Computed values

| Crystal | Symmetry | System | Functional | Remark | Result |
|---|---|---|---|---|---|
| SrY2S4 | Cmcm | N on S's site, site 8f at 0 0.27 0.61, in the growth that favours it most | r2SCAN+rVV10 with HSE06 band edges | further charges may be stable | formation energy with the Fermi level at midgap 1.99 eV |
| EuAl3(BO3)4 (1 0 0) surface | C2, No. 5 | O-terminated, with half a layer of O, AlB, half a layer of O and O beneath | r2SCAN | - | μ_loc (topmost Eu atoms) 6.01 μ_B |